With r2SCAN+rVV10, we obtain for ZrS<sub>2</sub> monolayer on a VSe<sub>2</sub> electrode a rigid work of separation of 0.264 J m-2, a vertical distance between the monolayer and the surface of 3.33 Å, a work function Φ of the contact of 5.22 eV and a vacuum level shift on adding the 2D layer of 0.180 eV.

Calculations on SnS<sub>2</sub> monolayer on a HfN(100) electrode with r2SCAN+rVV10 (remark: the sheet didn't stay whole) yield a rigid work of separation of 3.19 J m-2, a vertical distance between the monolayer and the surface of 2.48 Å, a work function Φ of the contact of 2.24 eV and a vacuum level shift on adding the 2D layer of 2.93 eV.